orthorhombic K3RbBr4F4 (Amm2, no. 38); hybrid DFT (HSE06); harmonic mean of the directional hole effective masses: 1.871 m_0; Voigt–Reuss–Hill shear modulus: 6.24 GPa; VRH Young's modulus: 16.96 GPa; largest normal-mode wavenumber at the simulation cell's Brillouin-zone center: 300.7 cm⁻¹; ΔE_mix vs. I4/mmm KBrF and I4/mmm RbBrF: 3.356 meV/atom; isotropic Poisson ratio (VRH): 0.359
WSi3O8 (Immm); r2SCAN+D3(BJ)-ATM (remark: doubtful: the gap is so narrow that the bands may be inverted); harmonic mean of the directional hole effective masses: 1.379 m_0
rhombohedral ordered Cd0.8Mg0.2S (R3m, no. 160); WC; harmonic mean of the directional hole effective masses: 0.383 m_0
rhombohedral TlRb2NaCl6 (R-3, no. 148); HISS (remark: doubtful); harmonic mean of the directional hole effective masses: 1.819 m_0
MgHfGeO5 (Cmc21); r2SCAN+D3(BJ)-ATM (remark: doubtful); harmonic mean of the directional hole effective masses: 2.828 m_0
tetragonal AlNaGeO4 (I-4, no. 82); DFT (r2SCAN) (remark: doubtful); harmonic mean of the directional hole effective masses: 3.196 m_0
tetragonal KrH2 (P4_2/mnm, no. 136); BEEF-vdW (remark: doubtful); harmonic mean of the directional hole effective masses: 5.532 m_0
tetragonal Mg4CsPAs2 (P4/mmm, no. 123); DFT (r2SCAN); harmonic mean of the directional hole effective masses: 1.013 m_0
orthorhombic AlGa3In2P6 (Pmm2, no. 25); DFT (PBEsol); harmonic mean of the directional hole effective masses: 0.350 m_0; Voigt–Reuss–Hill shear modulus: 43.18 GPa; VRH Young's modulus: 109.4 GPa; isotropic Poisson ratio (VRH): 0.267; empirically estimated Vickers hardness: 6.520 GPa
tetragonal ordered Ba0.5Sr0.5Cl2 (P4/mmm, no. 123), 1 + 1 superlattice; LDA+SOC (remark: doubtful); harmonic mean of the directional hole effective masses: 1.225 m_0
Sr2CuAgF8 (Fmmm); hybrid DFT (HSE06) (remark: doubtful); harmonic mean of the directional hole effective masses: 2.306 m_0
orthorhombic ZnHgMgS3 (Pmm2, no. 25); DFT (LDA); harmonic mean of the directional hole effective masses: 0.370 m_0